Calculated properties

When the reaction HBpin → C6H12BO2* + H* (by C-H scission; HBpin = pinacolborane) on bare Mo(110) surface (1.12 nm² cell) is calculated with r²SCAN+rVV10 (remark: not checked against measurements), the E(adsorbed products) − E(separated reactants), with the surface annealed is -2.65 eV.
We ran optB88-vdW//rev-vdW-DF2 on the reaction SiCl* + H* → HCl* + Si* on Si-terminated MnP-type RhSi(011) (axes b < a < c) (remark: not checked against measurements) and found that its ΔE_rxn (species adsorbed separately) is 1.00 eV.
When the C2H5* + O* → C2H4* + OH* step on the (111) surface of Pt is calculated with rev-vdW-DF2 (remark: not checked against measurements), the ΔE_rxn (species adsorbed separately) is -0.26 eV.
We ran optB88-vdW//rev-vdW-DF2 on the loss of one H atom from adsorbed CH3NH to the Ru(10-11) surface, leaving CH3N* and H* (remark: not checked against measurements) and found that its ΔE_rxn (species adsorbed separately) is -0.72 eV.
When Rh(CH2CHCH2)(CO)2* → Rh(CO)2* + CH2CHCH2* on Al/Rh-terminated RhAl(110) is calculated with rev-vdW-DF2 (remark: this method puts whole depositions too far uphill), the ΔE_rxn (species adsorbed separately) is -0.30 eV.
We ran RPBE//rev-vdW-DF2 on the reaction of Al(N(CH3)2)2* with TiBr4* to form Al(N(CH3)2)2Br* and TiBr3* on Al-terminated Al3Ti(110) (remark: this method puts whole depositions too far uphill; the program warned about an electronic state) and found that its ΔE_rxn (species adsorbed separately) is -0.03 eV.
We ran optB88-vdW//rev-vdW-DF2 on the reaction SiF* + H* → HF* + Si* on Ni/Si-terminated NiSi(010) (axes b < a < c) (remark: not checked against measurements) and found that its ΔE_rxn (species adsorbed separately) is 1.92 eV.
We ran optB88-vdW//rev-vdW-DF2 on HN(CH3)2* dissociation to N(CH3)2* + H* on the Al3Sc(111) surface exposing both Al and Sc (remark: not checked against measurements) and found that its ΔE_rxn (species adsorbed separately) is -0.11 eV.
When the reaction SiH3(g) + H* → SiH4(g) (abstraction by a radical) at a surface Ge atom on hydrogen-covered germanium (111) surface (1.25 nm² cell) is calculated with HSE06-D3(BJ)//r²SCAN+rVV10 with a ωB97M-V cluster correction (remark: not checked against measurements), the E_rxn (separated products vs. separated reactants) is -0.94 eV.
When the reaction SiHI2* → SiHI* + I* on Si-terminated C49-TiSi2(021) (axes a < c < b) is calculated with optB88-vdW//rev-vdW-DF2 (remark: not checked against measurements; the surface itself rearranges), the ΔE_rxn (species adsorbed separately) is -0.54 eV.
We ran rev-vdW-DF2//r²SCAN+rVV10 on the reaction Ru(chd)(CO)3 → Ru(chd)(CO)2* + CO (Ru(chd)(CO)3 = tricarbonyl(1,3-cyclohexadiene)ruthenium) on amorphous HfO2 with 6.7 OH/nm² (1.19 nm² cell) (remark: not checked against measurements; one patch of a glass that a learned potential made) and found that its ΔE_rxn (separated reactants → adsorbed products) is 0.36 eV, its reaction energy including product desorption, relative to the separated reactants is 0.51 eV and its gaseous product desorption energy is 0.15 eV.
When the reaction Al(EtCp)I* → AlI* + (EtCp)* on Al/Ir-terminated IrAl(110) is calculated with RPBE//rev-vdW-DF2 (remark: this method puts whole depositions too far uphill), the ΔE_rxn (species adsorbed separately) is -0.22 eV.
We ran r²SCAN+rVV10 on the reaction P=O + HF → P(F)-OH of one molecule with one P=O bond in B- and P-doped silica glass with B:P:Si = 3:2:14 (simulated as Si28B6P4O75) (at one 1.46 Å bond picked for a low transition state and for a low product, with the attacked P bonded to 4 O, and the double bond's O to 1 P) (remark: this method missed its lab check on reaction energies; the glass is a bond-switching model) and found that its net reaction energy E_rxn (reference: molecule in vacuum and empty glass matrix, negative values favorable) is -0.61 eV.
We ran RPBE//rev-vdW-DF2 on the reaction Hf(cyclo[CCHCHCHCH])* → Hf* + cyclo[CCHCHCHCH]* on Hf/N-terminated HfN(100) (remark: this method puts whole depositions too far uphill; the program warned about an electronic state) and found that its ΔE_rxn (species adsorbed separately) is 1.81 eV.
We ran HSE06-D3(BJ)//r²SCAN+rVV10 with a ωB97M-V cluster correction on the etch step (*O)3Ti(OH) + HF(g) → (*O)3TiF + H2O(g) (HF replacing OH; Ti in place of the reacting Si atom) on (101) surface of α-cristobalite SiO2 with a single-silanol density of 4.9 nm⁻² (1.63 nm² cell) (remark: not checked against measurements) and found that its energy of reaction for infinitely separated reactants and products is -0.41 eV, its final-state energy relative to the separated reactants (products still adsorbed) is -1.09 eV and its E_des of the gaseous product is 0.68 eV.
We ran r²SCAN+rVV10 on the etch step *TiBr + *Br → TiBr2(g) (the Ti is an adatom, and takes Br from the terrace) on Ti(0001) with 3.4 Br per nm² on its terrace (1.19 nm² cell) (remark: not checked against measurements; r2SCAN+rVV10's magnetism here may be an artefact) and found that its reaction energy with the products still adsorbed is 0.01 eV.
When the reaction N-H* + Ru(EtCp)(NC4H4) → N-Ru(NC4H4)* + EtCpH (Ru(EtCp)(NC4H4) = (ethylcyclopentadienyl)(pyrrolyl)ruthenium) on amorphous Si3N4 with 4.3 NH2 and 4.3 NH per nm² (1.16 nm² cell) is calculated with r²SCAN+rVV10 (remark: not checked against measurements; its edge-sharing tetrahedra may be unusually reactive; one patch of a glass that a learned potential made; the slab has a lower form), the ΔE_rxn (separated reactants → adsorbed products) is 0.87 eV.
When CHNH2* → NH2* + CH* on N/Ti-terminated TiN(100) is calculated with optB88-vdW//rev-vdW-DF2 (remark: not checked against measurements), the ΔE_rxn (species adsorbed separately) is 0.18 eV.
When the reaction MoCp2H2 → C10H11Mo* + H* (by C-H scission; MoCp2H2 = bis(cyclopentadienyl)dihydridomolybdenum) on bare Co(0001) surface (0.84 nm² cell) is calculated with r²SCAN+rVV10 (remark: not checked against measurements), the ΔE_rxn (separated reactants → adsorbed products) is -2.30 eV.
When the reaction Mo((CH3)3CN)2(N(CH3)2)2* → Mo((CH3)3CN)2(N(CH3)2)* + N(CH3)2* on Mo/N-terminated β-Mo2N(001) is calculated with rev-vdW-DF2 (remark: this method puts whole depositions too far uphill; the program warned about an electronic state), the ΔE_rxn (species adsorbed separately) is -0.13 eV.
We ran rev-vdW-DF2//r²SCAN+rVV10 on the reaction N-H* + Ru(EtCp)(dmpd) → N-Ru(dmpd)* + EtCpH (Ru(EtCp)(dmpd) = (2,4-dimethylpentadienyl)(ethylcyclopentadienyl)ruthenium) on AlN(0001) fully covered by NH2 and NH3 in a 3:1 ratio, one per top Al site (1.00 nm² cell) (remark: not checked against measurements; the polar slab has an unscreened field) and found that its ΔE_rxn (separated reactants → adsorbed products) is 2.17 eV, its reaction energy including product desorption, relative to the separated reactants is 3.51 eV, its ΔE_r for non-interacting reactants going to non-interacting products, with the surface annealed is 0.70 eV and its gaseous product desorption energy is 1.33 eV.
When the elementary step CO2* → CO* + O* on CH-covered Ir(111) with 3.9 preadsorbed CH per nm² (1.03 nm² cell) is calculated with optB88-vdW//rev-vdW-DF2 (remark: not checked against measurements), the ΔE_rxn (species adsorbed separately) is -0.27 eV.
We ran PBE0-D3(BJ) on r²SCAN+rVV10 geometries on the reaction Si-O + HCl → Si-Cl + H-O of one molecule with one Si-O bond in porous OSG (SiCOH) with CH3/Si = 2/3 (Si27C18O45H54 cell) (at one 1.63 Å bond picked for a low product, with the attacked Si bonded to 3 O and 1 C, and the leaving O to 2 Si at an angle of 151° to the bond) (remark: the same calculation in r2SCAN+rVV10 missed its lab check on reaction energies; the glass is a bond-switching model) and found that its net reaction energy E_rxn (reference: molecule in vacuum and empty glass matrix, negative values favorable) is -0.25 eV.
When the reaction Si-N + HF → Si-F + H-N of one molecule with one Si-N bond in hydrogenated amorphous silicon carbon nitride (SiCN:H) with 39 at.% H (model composition Si36N22C28H54) (mean over 3 typical bonds) is calculated with r²SCAN on r²SCAN+rVV10 geometries (remark: the same calculation in r2SCAN+rVV10 missed its lab check on reaction energies; the glass is a bond-switching model; at some sites the attacked bond doesn't fully break), the net reaction energy E_rxn (reference: molecule in vacuum and empty glass matrix, negative values favorable) is -0.14 eV.
When the reaction CCN* → C2* + N* on Si-terminated Mo3Si(110) is calculated with rev-vdW-DF2 (remark: not checked against measurements), the ΔE_rxn (species adsorbed separately) is -0.08 eV.
We ran rev-vdW-DF2 on the surface reaction Ni(C2H5)Cl* + H* ⟶ NiCl* + C2H6* on the Al/Ni-terminated NiAl(110) slab (remark: this method puts whole depositions too far uphill) and found that its ΔE_rxn (species adsorbed separately) is -0.19 eV.
When the reaction SiHOC(CH3)(CHC(CH3)(O))* → SiOC(CH3)(CHC(CH3)(O))* + H* on Si-terminated PtSi(011) (axes b < a < c) is calculated with RPBE//rev-vdW-DF2 (remark: not checked against measurements), the ΔE_rxn (species adsorbed separately) is -0.24 eV.
We ran RPBE//rev-vdW-DF2 on the loss of one H atom from adsorbed CH3N(CH)CH3 to the Cu(111) surface, leaving CH3N(C)CH3* and H* (remark: not checked against measurements) and found that its ΔE_rxn (species adsorbed separately) is 0.00 eV.
When the reaction Si-H* + HfCp2Cl2 → Si-Cl* + HfH(C5H5)2Cl (HfCp2Cl2 = dichlorobis(cyclopentadienyl)hafnium) on Si(100)-(2×1), with one H on each dimer atom (1.18 nm² cell) is calculated with optB88-vdW//r²SCAN+rVV10 (remark: not checked against measurements), the ΔE_rxn (separated reactants → adsorbed products) is 0.10 eV, the reaction energy including product desorption, relative to the separated reactants is 0.73 eV and the gaseous product desorption energy is 0.63 eV.
When the reaction O-H* + Ru(EtCp)2 → O-Ru(EtCp)* + EtCpH (Ru(EtCp)2 = bis(ethylcyclopentadienyl)ruthenium) at a full inhibitor layer of trimethoxy(propyl)silane (bound by Si(nPr)(OMe)3 + H* → SiC5H13O2* + CH4O; 1.6 per nm²), less one molecule per cell, on amorphous Ta2O5 with 4.7 OH per nm² (1.27 nm² cell) is calculated with ωB97M-V//r²SCAN+rVV10 (remark: not checked against measurements; one patch of a glass that a learned potential made; the slab has a lower form), the ΔE_rxn (separated reactants → adsorbed products) is -0.37 eV and the reaction energy including product desorption, relative to the separated reactants is 1.59 eV.
When the reaction O-H* + InCp → O-In* + CpH (InCp = (cyclopentadienyl)indium) on amorphous Al2O3 with 7.2 OH/nm² (1.11 nm² cell) is calculated with ωB97M-V//r²SCAN+rVV10 (remark: not checked against measurements; one patch of a glass that a learned potential made; the slab has a lower form), the ΔE_rxn (separated reactants → adsorbed products) is -0.93 eV, the reaction energy including product desorption, relative to the separated reactants is -0.41 eV and the gaseous product desorption energy is 0.52 eV.
When Si3H8* dissociation to SiH3SiH2SiH2* + H* on Ni-terminated δ-Ni2Si(100) (cell axes ordered b < a < c) is calculated with r²SCAN+rVV10//rev-vdW-DF2 (remark: not checked against measurements; an adsorbate has partly split), the ΔE_rxn (species adsorbed separately) is -0.74 eV.